Computed values

At the r2SCAN+rVV10 level, Nb5S2 (I4/mmm) shows a ρ_calc of 7.32 g/cm^3, an energy relative to competing phases of 48 meV atom⁻¹, an atomization energy per atom of 6.39 eV/atom and a DOS at EF of 0.68 per eV per atom.
At the r2SCAN+rVV10 level, Al16O23 (P1) shows a G-modulus of 134 GPa and an E of 336 GPa.
According to DFT-r2SCAN, B7N5 (C2/m) has a calculated lowest direct bandgap of 0.20 eV.
According to DFT-HSE06, LiAgF4 (Cmc21) has a calculated lowest direct bandgap of 3.65 eV and a calculated Eg^SOC of 3.48 eV.
At the DFT-r2SCAN level, Ta2W2Co2PbSn (I4/mmm) shows an E_f of 0.0 eV/atom.
According to DFT-HSE06, Cu2Mg7O9 (I4/mmm) (remark: the magnetic order is undecided) has a site magnetic moment (max.) of 0.75 μ_B, a μ0M of 0.00 T and a lowest energy among non-FM spin configurations, referenced to FM of -16 meV per magnetic atom.
At the DFT-r2SCAN level, Ca16La7BeSb8O48 (P1) shows a V/N of 14 Å3/atom.
According to DFT-r2SCAN, Zn2Ge2AsP3 (C2) has a G-modulus of 52 GPa and an E of 129 GPa.
According to r2SCAN+rVV10, Rb8Ce2GdTaS12 (C2) has a V/N of 29 Å3/atom.
According to DFT-r2SCAN, RbAg2AsS4 (I-42m) has a calculated Eg of 1.0 eV.
According to HSE06+D3, chalcopyrite MgSiAs2 (I-42d) has a magnetic moment per atom of 0.0 μB/atom.
At the DFT-r2SCAN level, the (1 1 1) surface plane of ordered Sn0.0625Ge0.5625Si0.375 (F-43m) (remark: may be polar) shows an E_surf of 1.3 J/m2.
According to DFT-PBEsol, HfW2O8 (P213) (remark: with most of the surface rearranged) has a percentage of total facet area from the dominant form in the equilibrium morphology of 42 %, a flatness of the crystal's equilibrium form of 1, a Wulff shape elongation of 1, a Wadell sphericity of the Wulff polyhedron of 0.95 and a formation energy at a particle size of 5 nm of -2.436 eV/atom.
According to r2SCAN+rVV10, Mg3Zn11O14 (R3) has a magnetic moment per atom of 0.0 μB/atom.
According to DFT-r2SCAN, Cu3PS4 (I-42m) has an ε∞ (r2SCAN) of 9.13.
According to DFT-r2SCAN, CuSi2P3 (Cc) has an E_f of -0.3 eV/atom.
At the DFT-PBEsol level, the (001) surface of LaNiRu (Imma) (no spin) shows an E_surf of 1.6 J/m2.
According to evGW0 from r2SCAN, SrCaBe2O4 (I-4) has a minimum vertical QP gap in eigenvalue-only self-consistent GW with fixed W (evGW0) of 7.87 eV.
At the DFT-r2SCAN level, the (210) surface of Sr8Ti7SiO24 (Pm-3m) shows an E_surf of 1.5 J/m2.
At the DFT-HSE06 level, low-BaSi2O5 shows a calculated lowest direct bandgap of 6.77 eV.
At the r2SCAN+rVV10 level, CaCl2 (Pa-3) shows a ρ_calc of 2.42 g/cm^3, an energy relative to competing phases of 19 meV atom⁻¹ and an atomization energy per atom of 4.39 eV/atom. Measurements on CaCl2 (Pnnm) find a cohesive energy of 290.8 kcal/mol (standard atomization enthalpy). Measurements on CaCl2 (hydrophilite, Pnnm) find a density of 2.15 g/cm³.
According to rev-vdW-DF2, Pt2Br3F5 (P21) has a magnetic moment per atom of 0.0 μB/atom.
At the DFT-r2SCAN level, Ba5PbBi6O17F (P1) shows a magnetic moment per atom of 0.0 μB/atom.
At the DFT-r2SCAN level, In2Ti8N9 (P-3m1) (without spin polarization) shows a V/N of 11 Å3/atom.
According to DFT-r2SCAN, Fe3Co4Zn (I41/amd) has an average formation energy E_f for a vacancy set of 1.74 eV.
At the DFT-r2SCAN level, the (1 0 0) surface plane of Sr3Al2F12 (Ia-3d) shows an E_surf of 0.5 J/m2.
According to r2SCAN+rVV10, TlHo3(AsO4)4 (P-4m2) has a ρ_calc of 6.78 g/cm^3 and an energy relative to competing phases of 18 meV atom⁻¹.
According to r2SCAN+U, Li2Ni2(SO4)3 (C2/c) has a ρ_calc of 3.25 g/cm^3 and an energy relative to competing phases of 21 meV atom⁻¹.
At the DFT-r2SCAN level, ordered Hf0.5Zr0.5NI0.5Br0.5 (P2) shows a G-modulus of 21 GPa and an E of 50 GPa.
At the r2SCAN+rVV10 level, ScSeBr (Pmmn) shows a magnetic moment per atom of 0.0 μB/atom.
According to r2SCAN+rVV10, TlCuS (Pnma) has a bulk modulus B of 54 GPa.
At the r2SCANh level, RaSiP2 (C2/c) shows a calculated lowest direct bandgap of 2.07 eV, a calculated Eg^SOC of 1.64 eV, a ρ_calc of 4.90 g/cm^3 and an energy relative to competing phases of 20 meV atom⁻¹.